{"formula": "TiSiO4", "sg": "P63mc", "case": "(10-10) surface, 4.8 Å film", "xc": "GGA-PBEsol", "electron affinity [eV]": 5.30}
{"formula": "CuB2C8N8", "case": "2D sheet", "xc": "HSE06", "electron affinity [eV]": 6.07}
{"formula": "monoclinic KCuH2 (110)", "sg": "C2/m, No. 12", "case": "t_film = 16.6 Å", "xc": "HSE06", "electron affinity [eV]": 1.21}
{"formula": "monoclinic HfZr2Se2Te4", "sg": "Cm, No. 8", "case": "2D sheet, 1 ML", "xc": "r2SCAN+D3(BJ)", "electron affinity [eV]": 4.88}
{"formula": "tetragonal CdZn4S3Se2 (100)", "sg": "I-4m2, No. 119", "case": "t_film = 5.9 Å", "xc": "r²SCAN", "electron affinity [eV]": 3.63}
{"formula": "SnO2", "case": "2D sheet", "xc": "r2SCAN+D3(BJ)", "electron affinity [eV]": 5.35}
{"formula": "rhombohedral ZnIn2S4", "sg": "R3m, No. 160", "case": "2D sheet, 1 ML", "xc": "r2SCAN+D4", "remark": "doubtful", "electron affinity [eV]": 4.06}
{"formula": "tetragonal AgCuHgSiS4 (100)", "sg": "I-4, No. 82", "case": "t_film = 8.3 Å", "xc": "GGA-PBEsol", "electron affinity [eV]": 5.59}